Formula  Case  Theory  Transition-state interatomic distance of the B–H bond broken in the reaction [Å]  ν$_{i}$(TS), lower bound [cm-1]
bare Ru(0001)  reaction BH3 → BH2* + H* (dissociative adsorption), 1.01 nm² cell  r2SCAN+rVV10  2.14  348